{"formula": "amorphous HfO2 with 6.7 OH groups/nm²", "case": "surface Hf atom (bonded to 6 O, and to O of the adsorbate; 3.2 Å below the adsorbate-free surface's top heavy atom) beside reacted HCOOH (split into CHO2 (on Hf) and H (on O)), surface concentration Γ = 0.84 nm⁻²", "xc": "PBEsol ΔSCF on r²SCAN+rVV10 geometries", "remark": "its lab check passed, but had no case like this; one small patch, and a learned potential made the glass; its calibration, in a metal, may not carry over; other products may be lower; less sure for a transition metal in a compound", "BE(Hf 4f7/2) relative to E_vac of the surface prior to adsorption (single-line experimental calibration) [eV]": 20.38}